chromium diffusion along the CSL heterointerface of Cu(111) and β-phase Si3N4(0001), commensurate 9:1 interface supercell, rotated 0°, Si3N4 strained -0.3%/-0.3%; RPBE (remark: the same calculation in r2SCAN missed its lab check; an idealized interface); activation enthalpy of diffusion in the [-101] direction, including any defect formation enthalpy: 1.53 eV; activation enthalpy of diffusion in the [1-21] direction, including any defect formation enthalpy: 1.53 eV; minimum activation energy over directions, referenced to bulk diffusion: -0.11 eV; activation energy in the easiest direction minus the bulk value, plus the segregation energy: -0.70 eV
Ti diffusion along the Σ7 (0001) twist grain boundary in hcp Ru; DFT-PBEsol (remark: the same calculation in r2SCAN missed its lab check); activation enthalpy of diffusion in the [3-1-20] direction, including any defect formation enthalpy: 3.61 eV; activation enthalpy of diffusion in the [-15-40] direction, including any defect formation enthalpy: 3.61 eV; minimum activation energy over directions, referenced to bulk diffusion: -1.71 eV; activation energy in the easiest direction minus the bulk value, plus the segregation energy: -2.09 eV
Al diffusion along the Σ13 (431)[-111] symmetric tilt grain boundary in fcc Cu; DFT (r2SCAN) (remark: this method missed its lab check); activation enthalpy of diffusion in the [-111] direction, including any defect formation enthalpy: 1.41 eV; activation enthalpy of diffusion in the [2-57] direction, including any defect formation enthalpy: 1.48 eV
O diffusion along the coincidence interface of Mo(110) with N-terminated wurtzite AlN(000-1), commensurate 6:5 interface supercell, rotated 19.5°, AlN strained 1.4%/-0.6%; RPBE (remark: the same calculation in r2SCAN missed its lab check; an idealized interface); activation enthalpy of diffusion in the [-111] direction, including any defect formation enthalpy: 2.16 eV; activation enthalpy of diffusion in the [1-12] direction, including any defect formation enthalpy: 2.16 eV